Calculated properties

| formula | system | functional | remark | result |
|---|---|---|---|---|
| amorphous Al2O3 with 7.2 OH per nm² | reaction [C2H5S]* + Mo(CO)6 → [C2H5S]Mo(CO)5* + CO at a full inhibitor layer of ethanethiol (bound by EtSH + OH* → C2H5S* + H2O; 4.5 per nm²), 1.11 nm² cell | ωB97M-V//r²SCAN+rVV10 | not checked against measurements; one patch of a glass that a learned potential made; the slab has a lower form | apparent activation energy relative to the separated reactants 0.66 eV; activation barrier from the adsorbed state 1.22 eV; adsorbed-product state energy with respect to the isolated reactants 0.07 eV; overall energy change of reaction from isolated reactants to isolated products 0.08 eV |
| a-SiO$_2$ (4.1 OH/nm²) | reaction O-[C3H9Si]* + RuCpEt(CO)2 → O-Ru(C5H5)(CO)2* + [C3H9Si]Et (RuCpEt(CO)2 = dicarbonyl(cyclopentadienyl)(ethyl)ruthenium) at a full inhibitor layer of (dimethylamino)trimethylsilane (bound by SiMe3(NMe2) + H* → SiC3H9* + C2H7N; 2.8 per nm²), 1.45 nm² supercell | HSE06-D3(BJ)//r²SCAN+rVV10 | not checked against measurements; from a constrained structure, not a true saddle; one patch of a glass that a learned potential made; the slab has a lower form | apparent activation energy relative to the separated reactants 3.45 eV; activation barrier from the adsorbed state 4.07 eV |
| pristine W(110) | reaction [C6H13S]* + HfCl4 → Cl* + [C6H13S]HfCl3 at a full inhibitor layer of hexanethiol (bound by HexSH → C6H13S* + ½ H2; 6.1 per nm²), less one molecule per cell,, 1.48 nm² supercell | r²SCAN+rVV10 | not checked against measurements; from a constrained structure, not a true saddle; the reference layer relaxed to a lower form; the top may be a constrained point on the way into the layer | apparent activation energy relative to the separated reactants 1.44 eV |
| bare Ru(0001) | reaction Hf(MeCp)2Me(OMe) → Hf(MeCp)2(OMe)* + Me* (Hf(MeCp)2Me(OMe) = methoxo(methyl)bis(methylcyclopentadienyl)hafnium) at a full inhibitor layer of acetic acid (bound by AcOH → C2H3O2* + ½ H2; 7.6 per nm²), 1.57 nm² cell | r²SCAN+rVV10 | not checked against measurements; a surface atom is drawn up, over an unknown barrier; from a constrained structure, not a true saddle | apparent activation energy relative to the separated reactants 4.87 eV; activation barrier from the adsorbed state 5.48 eV; transition-state destabilization by the inhibitor (positive if raised), inhibited minus uninhibited surface at their respective best sites 6.58 eV |
| a-HfO$_2$ (6.7 OH/nm²) | reaction Ru(tmm)(CO)3 → Ru(tmm)(CO)2* + CO (Ru(tmm)(CO)3 = tricarbonyl(trimethylenemethane)ruthenium) at a full inhibitor layer of acetic acid (bound by AcOH + OH* → C2H3O2* + H2O; 6.7 per nm²), less one molecule per cell,, 1.19 nm² supercell | optB88-vdW//r²SCAN+rVV10 | not checked against measurements; a surface atom is drawn up, over an unknown barrier; from a constrained structure, not a true saddle; one patch of a glass that a learned potential made | apparent activation energy relative to the separated reactants 3.92 eV; activation barrier from the adsorbed state 4.62 eV; transition-state destabilization by the inhibitor (positive if raised), inhibited minus uninhibited surface at their respective best sites 3.35 eV |
| a-Si$_3$N$_4$ slab terminated by NH$_2$ (4.3 nm⁻²) and NH (4.3 nm⁻²) | reaction N-H* + WF6 → N-WF5* + HF at a full inhibitor layer of acetylacetone (enol) (bound by Hacac + NH2* → C5H7O2* + NH3; 3.4 per nm²), less one molecule per cell,, 1.16 nm² supercell | HSE06-D3(BJ)//r²SCAN+rVV10 | not checked against measurements; from a constrained structure, not a true saddle; its edge-sharing tetrahedra may be unusually reactive; one patch of a glass that a learned potential made; the slab has a lower form | apparent activation energy relative to the separated reactants 0.97 eV; activation barrier from the adsorbed state 1.40 eV; transition-state destabilization by the inhibitor (positive if raised), inhibited minus uninhibited surface at their respective best sites 1.62 eV |
| a-SiCN:H (39 at.% H, Si$_{36}$N$_{22}$C$_{28}$H$_{54}$) | reaction Si-H + HBr → Si-Br + H2 of one molecule with one Si-H bond, minimum over the sampled bonds of this type | rev-vdW-DF2 on r²SCAN+rVV10 geometries | barely checked against measurements; the glass is a bond-switching model; probably about 0.2 eV too low, to judge by coupled cluster on molecules | E$_{TS}$ (vs. free gas + empty glass) 0.32 eV |
| pristine Cu(111) | reaction HfCp(NMe2)3 → C11H22HfN3* + H* (by C-H scission; HfCp(NMe2)3 = (cyclopentadienyl)tris(dimethylamido)hafnium) at a full inhibitor layer of hexafluoroacetylacetone (enol) (bound by Hhfac → C5HO2F6* + ½ H2; 2.7 per nm²), 1.48 nm² supercell | r²SCAN+rVV10 | not checked against measurements; an unconfirmed saddle; the inhibitors move aside, over an unknown barrier | apparent activation energy relative to the separated reactants 0.61 eV; activation barrier from the adsorbed state 1.29 eV; transition-state destabilization by the inhibitor (positive if raised), inhibited minus uninhibited surface at their respective best sites 1.25 eV |